First-principles data

According to r2SCAN meta-GGA, Ag4InSn2Sb [Pmm2] has a density of states within about 0.2 eV of the Fermi level of 0.356 states/eV per atom. According to DFT-LDA, Mn$_3$Nb$_2$Ti [P4/mmm] (+3.6% [001] uniaxial strain) (remark: doubtful: the average over energy may be far from the value at the Fermi level itself, and can even change the other way) has a density of states within about 0.2 eV of the Fermi level of 0.792 states/eV per atom. According to AM05, As$_2$In$_3$Sb [P-3m1] (+1.2% [0001] uniaxial strain) has a density of states within about 0.2 eV of the Fermi level of 0.481 states/eV per atom. At the HSE06 hybrid DFT level, GaNiW$_6$ [Pm-3] shows a density of states within about 0.2 eV of the Fermi level of 0.304 states/eV per atom.